Computed values

Compound & Symmetry & System & Functional & Remark & Surface energy [J/m²] & measured \\
\hline
FeCo2Ni4 & R-3m & (11-20) surface, 3.7 Å film & MACE-MPA-0 (machine-learned potential) & - & 2.36 & - \\
TiMo & Cmmm & (010) surface, 7.0 Å film & PET-OMat-S (machine-learned potential) & - & 1.99 & - \\
MgZnO2 (magnesium zinc oxide) & Pmn2_1 & (100) facet, film thickness 9.9 Å & PBE+D3 & doubtful: it includes the strain energy of another functional's geometry & 1.43 & - \\
W2GeSi3 & Amm2 & (010) facet, film thickness 6.9 Å & PET-OMAD-S (machine-learned potential) & - & 2.12 & - \\
TiSiN2O & Cc & (010) facet, film thickness 11.6 Å & LDA & doubtful: it includes the strain energy of another functional's geometry & 1.71 & - \\
monoclinic Cu2SnS3 & - & (010) facet, film thickness 17.5 Å & RPBE & doubtful: it includes the strain energy of another functional's geometry & 0.25 & - \\
ferroelectric NaNO2 & - & (100) facet, film thickness 7.1 Å & r²SCAN & - & 0.25 & - \\
trigonal Te & P3_121 & (0001) facet, film thickness 11.9 Å & GGA-PBE & - & 0.33 & - \\
HfCoSi (hafnium cobalt silicide) & F-43m & (110) facet, film thickness 10.2 Å & GGA-PBE & - & 1.69 & - \\
FeNiB & Ima2 & (010) surface, 5.0 Å film & PET-OMat-S (machine-learned potential) & - & 2.83 & - \\
rock-salt ZrN & Fm-3m & (001) facet, film thickness 6.9 Å & GGA-PBEsol & doubtful: it includes the strain energy of another functional's geometry & 1.63 & - \\
L11 PtPd & - & (11-20) facet, film thickness 5.5 Å & PET-OMAD-S (machine-learned potential) & - & 2.11 & - \\
PdSe2 & Pa-3 & (010) surface, 9.4 Å film & GGA-PBE & - & 0.21 & - \\
PbRuO4 (lead ruthenium oxide) & P-42_1m & (100) facet, film thickness 4.7 Å & GGA-PBEsol & - & 0.51 & - \\
ZrTiO4 (zirconium titanium oxide) & Pmn2_1 & (100) facet, film thickness 5.8 Å & r²SCAN & doubtful: it includes the strain energy of another functional's geometry & 0.42 & - \\
AlH3 & R-3c & (11-20) surface, 6.7 Å film & GGA-PBE & - & 0.57 & - \\
MgZnNF & P-6m2 & (11-20) facet, film thickness 7.0 Å & GGA-PBEsol & - & 0.58 & - \\
ZrGe2 (zirconium germanide) & Cmcm & (001) facet, film thickness 7.5 Å & GGA-PBEsol & - & 1.40 & - \\
YCu & Pm-3m & (110) surface, 7.3 Å film & GGA-PBEsol & - & 1.24 & - \\
NbZrN2 (niobium zirconium nitride) & P-6m2 & (11-20) facet, film thickness 6.1 Å & GGA-PBEsol & - & 2.65 & - \\
NiSi2 (nickel silicide) & Fm-3m & (111) facet, film thickness 6.2 Å & LDA (VWN) & doubtful: it includes the strain energy of another functional's geometry & 1.32 & - \\
Au-Hg-Sn compound Au9HgSn2 & C2 & (100) facet, film thickness 13.1 Å & GGA-PBE & - & 0.42 & - \\
orthorhombic LaInO3 & Pnma & (100) surface, 11.9 Å film & GGA-PBEsol & - & 1.06 & - \\
Fe-Ni compound Fe2Ni3 & C2/m & (100) facet, film thickness 7.2 Å & GGA-PBEsol & doubtful: it includes the strain energy of another functional's geometry & 3.00 & - \\
Ru & Fm-3m & (111) surface, 6.5 Å film & EAM (force field) & - & 2.67 & - \\
Ta-Nb compound TaNb3 & Fm-3m & (110) facet, film thickness 9.4 Å & PET-MAD-S 1.6 (machine-learned potential) & - & 2.24 & - \\
GaAlN2 (gallium aluminum nitride) & P3m1 & (11-20) facet, film thickness 4.8 Å & PET-OMAD-S (machine-learned potential) & - & 2.14 & - \\
RbNiFeAs2 (rubidium nickel iron arsenide) & I-4m2 & (100) facet, film thickness 5.7 Å & GGA-PBE & doubtful & 0.86 & - \\
ScZnAlO4 (scandium zinc aluminum oxide) & R3m & (11-20) facet, film thickness 8.0 Å & rigid-ion Morse (force field) & - & 1.68 & - \\
ScVSi2 (scandium vanadium silicide) & Pmn2_1 & (100) facet, film thickness 7.2 Å & PET-MAD-S 1.6+D3(BJ) (machine-learned potential) & - & 2.13 & - \\
rock-salt HfC & - & (001) facet, film thickness 4.6 Å & MACE-MPA-0 (machine-learned potential) & - & 1.99 & HfC (phase not stated): mean surface energy = 2.13 J/m² (1723 K, multiphase equilibrium) \\
La3ScGe3 (lanthanum scandium germanide) & P-6m2 & (11-20) facet, film thickness 9.4 Å & GGA-PBE & - & 0.94 & - \\